H at the Σ11 (113)[1-10] symmetric tilt grain boundary in fcc Rh, most stable site, one solute atom per 0.84 nm² by r2SCAN -> d_min(H-Rh) at the H solute 1.87 Å, Bader charge on the H solute atom -0.09 e, Voronoi volume of the H solute 8.3 Å^3